DFT results

BaCaPtAl (space group #160), strontium atom occupying a barium lattice site (Sr_{Ba}), 1-in-7 replacement | AM05 (remark: doubtful: it includes the strain energy of another functional's geometry) | substitution energy E_sub -0.16 eV
chalcopyrite copper aluminum telluride, titanium atom occupying an aluminum lattice site (Ti_{Al}), 1-in-8 replacement | r2SCAN | theoretical widest gap in the density of states around E_F 0.437 eV | theoretical energy of the lowest unoccupied state relative to the highest occupied state 0.437 eV; vs measured: undoped CuAlTe2 (I-42d): band gap 2.06 eV
Ti₆CoCu₅ (space group #35) | optPBE-vdW (remark: doubtful: it includes the strain energy of another functional's geometry) | formation enthalpy -0.15 eV/atom
Co₂Al₅ (space group #194) | HSE06 | DOS within ~0.4 eV of E_F 0.148 states/eV per atom
MgHgZnS3 (space group C2), Sb substituting for Hg, 1 in 5 | evGW0@r2SCAN (remark: doubtful) | theoretical widest gap in the density of states around E_F 1.301 eV
Rb2TeO2F4, (110) film, about 10 Å thick ({10-10} on the underlying hexagonal axes), with Cs for the outermost Rb | HISS | theoretical electronic band gap 6.08 eV
InB₃P₂As₂ (space group #38), neutral vacant arsenic site (Vac_{As}), 72-atom supercell, referenced to the pure elements | LDA (remark: doubtful: it includes the strain energy of another functional's geometry) | defect formation energy -0.10 eV
WRhAl2 (space group Cmmm) | PET-OMat-S (machine-learned potential) (remark: doubtful: it relaxed to a cell whose proportions differ from the given one's by over 8%) | C44 115.6 GPa | Poisson's ratio (Voigt–Reuss–Hill average) 0.342 | v_L (polycrystal) 5.307 km/s | aggregate shear-wave velocity V_S 2.598 km/s | θ_D^el 356.4 K
CaCu₂Zn₂ (space group #139), neutral vacant zinc site (Vac_{Zn}), 25-site supercell | HSE06 | DOS within ~0.4 eV of E_F 0.367 states/eV per atom
Gd2AgZn (space group P4/mmm), (110) surface, 5.1 Å film | SevenNet-l3i5 (machine-learned potential) | E_surf 0.64 J/m²
AgCu₄Al₃ (space group #156), (112̄0) slab, thickness t = 4.1 Å | BEEF-vdW | WF 4.57 eV
Au₃Sn₂Bi (space group #11), (010) slab, thickness t = 8.4 Å | r2SCAN | average nearest-neighbour interatomic distance 2.798 angstrom | height difference between the highest and lowest nuclei in the film 6.891 angstrom | min. internuclear distance 2.720 angstrom
MgYGe (space group #139) | r2SCAN | average volume per atom 22.2 Å^3/atom
NaScS2 (space group R-3m), (11-20) surface, 3.7 Å film | LDA | IP 6.10 eV
Ge2Sb2SeTe4 (space group Cm), (010) surface, 8.9 Å film | HSEsol | electron affinity (EA) 4.57 eV
Sc₂Pd₃Al (space group #164) | GAM | DOS within ~0.4 eV of E_F 0.652 states/eV per atom
Pb₃Sn₂Se₅ (space group #71), (010) slab, thickness t = 9.1 Å | HSE06 | average nearest-neighbour interatomic distance 2.950 angstrom | height difference between the highest and lowest nuclei in the film 6.026 angstrom | min. internuclear distance 2.894 angstrom
Mg₄Ag₆InHg (space group #10) | r2SCAN | theoretical electronic band gap 0.00 eV
PtSTe (space group #11), neutral vacant platinum site (Vac_{Pt}), 24-atom supercell, referenced to the pure elements | rev-vdW-DF2 (remark: doubtful: it includes the strain energy of another functional's geometry) | defect formation energy 1.83 eV
TiSn₃SSe₇ (space group #6), tellurium atom occupying a selenium lattice site (Te_{Se}) (site 3 of 7), 1-in-14 replacement | PET-OMat-S+D3(BJ) (machine-learned potential) | substitution energy E_sub 0.53 eV
CaPd₂GeSi (space group #107) | r2SCAN+SOC | average volume per atom 18.0 Å^3/atom
Ba₃Sr₃Ca (space group #176), (0001) slab, thickness t = 10.3 Å | HSE06 | DOS within ~0.2 eV of E_F 1.315 states/eV per atom
Sc₅Si₃ (space group #193), barium atom occupying a scandium lattice site (Ba_{Sc}) (8-fold site), 1-in-20 replacement | r2SCAN+SOC | DOS within ~0.4 eV of E_F 0.583 states/eV per atom
Cu₂HgSiSe₂Te₂ (space group #42), (110) slab, thickness t = 5.9 Å | r2SCAN | IP 5.30 eV